Computed values

monoclinic MgAgAl4 in No. 12 by r²SCAN → softest optical mode frequency at q = 0 (negative if unstable) 84.34 cm-1
monoclinic Sr2PdPtSb2 in No. 7 by rev-vdW-DF2 → mean density of states in a window of roughly ±0.4 eV centred on E_F 0.433 states/eV per atom